DFT results

MnRhTe4 in #10 | r²SCAN+rVV10 | M_tot (monolayer) 2.85 μB per formula unit | out-of-plane distance between a layer's outermost nuclei 3.15 Å | bulk interlayer spacing 5.56 Å | minimum interlayer atom–atom distance 3.54 Å
chalcopyrite Ga0.5Al0.5P, P-on-Ga antisite defect | r²SCAN with HSE06 band edges | emission FWHM at 300 K for electron capture in charge state +2 0.31 eV
zinc-blende GaAs in F-43m, interstitial Zn, in the growth that favours it most | r²SCAN with HSE06 band edges | ΔH_f (E_F = E_VBM + E_g/2) 2.43 eV
ordered Hf0.75Zr0.25S2 in #166, Zr monovacancy | r²SCAN+rVV10 with HSE06 band edges | zero-phonon transition energy for electron capture by the q = -1 defect 0.90 eV | relaxation energy E_rel (electron capture, initial charge -1) 0.37 eV | average phonon energy for electron capture in charge state -1 29 meV | lower bound on the Huang–Rhys factor S for electron capture in charge state -1 12.8 | classical energy barrier to non-radiative electron capture by the defect in charge state -1 0.19 eV | peak emission energy E_em for electron capture at charge -1 (if radiative) 0.53 eV
antiperovskite Sr3SnO in Pm-3m, interstitial O, in the growth that favours it most | r²SCAN+rVV10 with HSE06 band edges (remark: further charges may be stable) | formation energy E_f of the defect with charge 0 for a Fermi level at the top of the valence band 1.65 eV | formation energy E_f of the defect with charge -1 for a Fermi level at the top of the valence band 2.16 eV | formation energy E_f of the defect with charge -2 for a Fermi level at the top of the valence band 2.89 eV
Ca5VO6 in #12 | r²SCAN+U | hull distance 28 meV/atom | mass per unit volume 3.68 g/cm³
CuTaNbS4 in P3m1 | r²SCAN+rVV10 | formation energy -1.09 eV per atom
K2HfH6 in P-62m, H vacancy, site 3g at 0.69 0 0.5 | r²SCAN with HSE06 band edges | zero-phonon line energy E_ZPL for capture of a hole by the defect with charge 0 2.81 eV | reorganization energy for hole capture by the q = 0 defect 0.55 eV | average vibrational quantum for hole capture by a center of charge 0 119 meV | classical barrier for nonradiative hole capture in charge state 0 2.33 eV | vertical emission energy for radiative hole capture by the 0 state 2.26 eV | luminescence band width at 300 K for capture of a hole by the defect with charge 0 0.61 eV
V7Cr(001) surface in #139, 2 V termination above 2 V and VCr and, on the other side, 2 V termination above VCr | r²SCAN | mean surface energy γ 2.43 J/m² | mean direction-averaged surface stress (tensile positive) 1.4 N/m
MnNiP(10-10) surface in #189, Mn termination above P | r²SCAN | local magnetic moment of the topmost Mn atoms 3.81 μB
Ba2BiInSe5 in #36, substitutional Sn impurity at the Bi site, at the chemical potential limit most favorable to the defect | r²SCAN+rVV10 with HSE06 band edges | ΔH_f (E_F = E_VBM + E_g/2) 0.32 eV
La2ZnO4(001) surface in #12, O termination above La | r²SCAN | E_surf 0.61 J/m²
Be2SeS in I-42d, F on S's site | HSE06 | trap level E_t − E_v (+1/0) 3.07 eV | trap depth E_c − E_t (+1/0) 0.62 eV | trap level E_t − E_v (0/−1) 3.20 eV | trap depth E_c − E_t (0/−1) 0.49 eV
SrSnV2O8 in #15, substitutional Mo impurity at the vanadium site | r²SCAN with HSE06 band edges | trap level E_t − E_v (+1/0) 4.05 eV | trap depth E_c − E_t (+1/0) 0.81 eV | trap level E_t − E_v (0/−1) 4.46 eV | trap depth E_c − E_t (0/−1) 0.40 eV
ordered Sb2Se2.25S0.75 in #2, Se monovacancy, 2i position, fractional coordinates 0.02, 0.31, 0.79 | DD-RSH-CAM (remark: further charges may be stable) | trap level E_t − E_v (+2/0) 0.87 eV | trap depth E_c − E_t (+2/0) 0.57 eV
MnZrSe4 in P2/m | r²SCAN+rVV10 | minimum interlayer atom–atom distance 3.66 Å
Ba4PtP in P2/m | r²SCAN+rVV10 | cell volume per atom 47.5 Å3/atom
BaAgScSe2S(130) surface in #63, Ag termination above BaS, from the bulk band edges | r²SCAN | conduction band minimum below the vacuum level 3.01 eV
quartz-type BAsO4, substitutional Be impurity at the B site | HSE06 (remark: further charges may be stable) | trap level E_t − E_v (0/−1) 1.27 eV | trap depth E_c − E_t (0/−1) 5.30 eV
ordered Hf0.5Zr0.5O2 in #7, complex of a substitutional La impurity at the Zr site and a substitutional Sr impurity at the Hf site, long-range-ordered alloy | r²SCAN | metastable trap level E_t − E_v (−1/−2) 0.78 eV | metastable trap level E_t − E_v (−2/−3) 0.45 eV
Sr3NiInO6(001) surface in #15, half a plane of Ni termination above O, from the bulk band edges | r²SCAN+U | conduction band minimum below the vacuum level 4.15 eV
BiInS2(0001) surface in #166, half a plane of Bi termination above S | r²SCAN+rVV10 | E_surf 1.02 J/m²
rhombohedral LaCuO3(11-20) surface, 2 O termination above O, from the bulk band edges | r²SCAN | conduction band minimum below the vacuum level 5.70 eV
LaBiO4(021) surface in #15, half a plane of O termination above O, half a plane of O and O | r²SCAN | filled surface-state level above E_v 0.67 eV | average surface stress (f_xx + f_yy)/2 (positive in tension) 0.6 N/m